Calculated properties

We ran WC on zincblende NbN (F-43m, no. 216) (pressure: 1.5 GPa) and found that its N(E) within ~0.2 eV of EF is 0.695 states/eV per atom and its ⟨vF⟩ is 3.811 10⁵ m/s.
When MnCu2SiS3Se (Cm, no. 8) is calculated with GGA-PBEsol (remark: without LO-TO splitting), the ω_max(Γ) is 480 1/cm.